Formula & Case & Functional & Remark & Result \\
\hline
diamond (carbon) & zirconium on a lattice site ($\mathrm{Zr_{C}}$), charge -1, spin 1/2, about D2d symmetry, nucleus: C with 4 C at 1.54 to 1.55 Å, 4.37 Å from the atom with the most spin, mean of 8 alike & r²SCAN on HSE06 geometries & in a test radical the isotropic part was over 25% off the all-electron value & isotropic ¹³C hyperfine coupling constant 7.84 MHz; b(¹³C) (where A∥ = a + 2b) 0.46 MHz \\
4H-silicon carbide & scandium dopant on a silicon site ($\mathrm{Sc_{Si}}$), 4H polytype, charge 0, spin 1/2, on the quasi-cubic site of Si, about Cs symmetry, nucleus: C with 3 Si at 1.83 to 1.84 Å and 1 Sc at 2.11 Å, 3.57 Å from the atom with the most spin, mean of 2 alike & DD-PBE0 on HSE06 geometries & - & isotropic ¹³C hyperfine coupling constant 2.36 MHz; b(¹³C) (where A∥ = a + 2b) 4.81 MHz; net spin within the atom's Voronoi cell 0.045 electrons \\